First-principles data

PBEsol gives the neutral Va_Si defect (next to 2 Si and 2 Sn) in Si2Sn (Cm) (30-atom host supercell, Sn-rich regime) (remark: doubtful: it includes the strain energy of another functional's geometry) a defect formation energy of 2.71 eV.
PET-MAD-S 1.6 (machine-learned potential) gives a neutral C-on-N antisite in TiNbCN (R3m) (28-atom cell, from the pure elements) a defect formation energy of 1.49 eV.
PBEsol predicts that the neutral Zn_Mg defect in Mg2O3Zn (P-3m1) (relative to the pure elements, supercell of 24 atoms) has a defect formation energy of 2.86 eV.
PET-OMat-S (machine-learned potential) predicts that the neutral Va_Te defect in MoS2TaTe2 (P-6m2) (relative to the pure elements, supercell of 24 atoms) (remark: doubtful: it includes the strain energy of another functional's geometry) has a defect formation energy of 0.70 eV.